compound & space group & theory & direct absorption edge (α = 1 μm⁻¹) [eV] & calculated optical absorption onset relative to E$_{g}$ [eV] & direct absorption edge (α = 10 μm⁻¹) [eV] & linear absorption coefficient (direct transitions, 589 nm) [per μm] & ideal solar cell efficiency η (thickness L = 0.5 μm, direct absorption) [%] \\
\hline
C$_{6}$H$_{16}$CoN$_{10}$O$_{8}$ & P-1 & r2SCAN+rVV10 shifted to the HSE06 gap & 6.67 & 1.75 & 7.31 & 0.00 & 0.0 \\
Rb$_{2}$HPO$_{4}$ & P2$_{1}$ & r2SCAN shifted to the HSE06 gap & 7.26 & 1.19 & 8.15 & 0.00 & 0.0 \\
C16H8O8Th & C2/c & r2SCAN+rVV10 shifted to the HSE06 gap & 4.07 & 0.20 & 4.25 & 0.00 & 0.0 \\
C$_{16}$H$_{14}$N$_{2}$O$_{3}$S & P-1 & r2SCAN+rVV10 shifted to the HSE06 gap & 3.69 & 0.19 & 3.74 & 0.00 & 0.7 \\
KMnP$_{3}$O$_{9}$ & R3 & r2SCAN+U shifted to the HSE06 gap & 6.45 & 1.15 & 8.47 & 0.00 & 0.0 \\
ReSbOF$_{10}$ & Cmmm & r2SCAN+rVV10 shifted to the HSE06 gap & 4.43 & 0.05 & 5.33 & 0.00 & 0.0 \\
GaSF & Pmn21 & r2SCAN+rVV10 shifted to the HSE06 gap & 4.97 & 0.17 & 5.35 & 0.00 & 0.0 \\
CaCo(AsO4)(OH) & P212121 & r2SCAN+U shifted to the HSE06 gap & 4.75 & 0.74 & 5.80 & 0.00 & 0.0 \\
rutile cobalt difluoride & - & r2SCAN+U shifted to the HSE06 gap & 6.21 & 1.20 & 7.21 & 0.00 & 0.0 \\
C$_{20}$H$_{14}$Br$_{2}$O$_{2}$ & P-1 & r2SCAN+rVV10 shifted to the HSE06 gap & 3.97 & 0.09 & 4.12 & 0.00 & 0.0 \\
CsCuGeF6 & C2 & r2SCAN shifted to the HSE06 gap & 4.19 & 0.55 & 7.63 & 0.00 & 0.1 \\
KNaGa2I4 & P2/m & r2SCAN+rVV10 shifted to the HSE06 gap & 3.47 & 0.31 & 4.11 & 0.00 & 1.9 \\
Tl2CrF5 & P4/mmm & r2SCAN+U shifted to the HSE06 gap & 5.65 & 1.36 & 6.33 & 0.00 & 0.0 \\
Cs2Ca3Cl8 & C2/m & r2SCAN+rVV10 shifted to the HSE06 gap & 6.75 & 0.17 & 7.43 & 0.00 & 0.0 \\
Ba$_{2}$AlS$_{4}$ & P-1 & r2SCAN+rVV10 shifted to the HSE06 gap & 3.80 & 0.91 & 4.68 & 0.00 & 2.2 \\
TlBiZn$_{2}$Cl$_{8}$ & R-3 & r2SCAN+rVV10 shifted to the HSE06 gap & 4.56 & 0.12 & 4.80 & 0.00 & 0.0 \\
(NO)(BrF$_{4}$) & I4cm & r2SCAN+rVV10 shifted to the HSE06 gap & 3.35 & 0.02 & 3.45 & 0.00 & 2.0 \\
Tl$_{3}$Zn$_{2}$SnF$_{9}$ & P-3m1 & r2SCAN shifted to the HSE06 gap & 3.91 & 0.01 & 4.23 & 0.00 & 0.1 \\
SiSeBr & P2/m & r2SCAN+rVV10 shifted to the HSE06 gap & 3.23 & 0.45 & 4.05 & 0.00 & 3.2 \\
C$_{6}$H$_{14}$Cl$_{2}$N$_{2}$O$_{2}$Zn & P-1 & r2SCAN+rVV10 shifted to the HSE06 gap & 5.90 & 0.05 & 5.98 & 0.00 & 0.0 \\
CsCu$_{2}$F$_{5}$ & P2$_{1}$/c & r2SCAN shifted to the HSE06 gap & 4.55 & 0.02 & 4.56 & 0.00 & 0.0 \\
BiGaAl2O6 & C2/c & r2SCAN shifted to the HSE06 gap & 4.14 & 0.08 & 4.71 & 0.00 & 0.0 \\
Na$_{5}$PuO$_{6}$ & C2/m & r2SCAN shifted to the HSE06 gap & 3.58 & 0.19 & 3.70 & 0.00 & 1.0 \\
Rb$_{3}$SrHg$_{2}$F$_{9}$ & P-3m1 & r2SCAN shifted to the HSE06 gap & 4.25 & 0.30 & 5.99 & 0.00 & 0.0 \\